Q: What does RPBE give for a 6-atom palladium nucleus on the clean RuAl(110) surface (prior to any reaction with the substrate) (remark: the same calculation in r2SCAN+rVV10 missed its lab check)?
A: The energy difference between heaped or upright and flat-lying structures (former minus latter) is 1.18 eV.

Task: estimate the r2SCAN+rVV10 result for Nb_2 on fully CH3-terminated Si(111) (one CH3 on each top Si atom) (prior to any reaction with the substrate) (remark: this method missed its lab check; rests on an intact structure that is metastable against reacting with the surface).
Answer: energy difference between heaped or upright and flat-lying structures (former minus latter) 0.17 eV

Q: What does PBEsol give for a 4-atom palladium nucleus on the clean TaC(100) surface (prior to any reaction with the substrate) (remark: the same calculation in r2SCAN+rVV10 missed its lab check)?
A: The energy difference between heaped or upright and flat-lying structures (former minus latter) is 0.70 eV.

Task: estimate the HSE06+D3(BJ)//r2SCAN+rVV10 result for a cluster of 6 Zn atoms on a WS2 monolayer (prior to any reaction with the substrate) (remark: the same calculation in r2SCAN+rVV10 missed its lab check; a larger cell may hold a lower, longer shape).
Answer: energy difference between heaped or upright and flat-lying structures (former minus latter) 0.37 eV

Task: estimate the r2SCAN+rVV10 result for a 3-atom Pd cluster on bare wurtzite ZnO(10-10) (unreacted with the surface) (remark: this method missed its lab check).
Answer: energy difference between heaped or upright and flat-lying structures (former minus latter) 1.24 eV

Task: estimate the r2SCAN+rVV10 result for Au_2 on TiN(111):F, with F in all sites of the next N layer (prior to any reaction with the substrate) (remark: this method missed its lab check; an idealized termination).
Answer: energy difference between heaped or upright and flat-lying structures (former minus latter) -0.10 eV

Q: What does HSE06+D3(BJ)//r2SCAN+rVV10 give for a 6-atom Mo cluster on bare monoclinic ZrO2(-111) (unreacted with the surface) (remark: the same calculation in r2SCAN+rVV10 missed its lab check)?
A: The energy difference between heaped or upright and flat-lying structures (former minus latter) is -0.88 eV.

Q: What does PBEsol give for a 4-atom Pt cluster on Rh(111) (unreacted with the surface) (remark: the same calculation in r2SCAN+rVV10 missed its lab check; a larger cell may hold a lower, longer shape)?
A: The energy difference between heaped or upright and flat-lying structures (former minus latter) is 1.01 eV.

Task: estimate the r2SCAN+rVV10 result for a 5-atom Ta cluster on bare β-Si3N4(0001) (prior to any reaction with the substrate) (remark: this method missed its lab check; an atom lies within the surface; rests on an intact structure that is metastable against reacting with the surface; the surface is metastable, as it has a lower form; the flat form isn't level).
Answer: energy difference between heaped or upright and flat-lying structures (former minus latter) 1.51 eV

Task: estimate the PBEsol result for a supported 3-atom Pt cluster on hydroxylated m-HfO2(-111) bearing 2.3 terminal and 2.3 bridging OH groups per square nanometre (prior to any reaction with the substrate) (remark: the same calculation in r2SCAN+rVV10 missed its lab check).
Answer: energy difference between heaped or upright and flat-lying structures (former minus latter) -0.12 eV

Task: estimate the r2SCAN+rVV10 result for 4-atom Pd nucleus on an Al(111) substrate (prior to any reaction with the substrate) (remark: this method missed its lab check; a larger cell may hold a lower, longer shape; rests on an intact structure that is metastable against reacting with the surface).
Answer: energy difference between heaped or upright and flat-lying structures (former minus latter) 1.81 eV

Task: estimate the PBEsol result for a 5-atom titanium nucleus on the clean GaN(10-10) surface (prior to any reaction with the substrate) (remark: the same calculation in r2SCAN+rVV10 missed its lab check; rests on an intact structure that is metastable against reacting with the surface).
Answer: energy difference between heaped or upright and flat-lying structures (former minus latter) 0.07 eV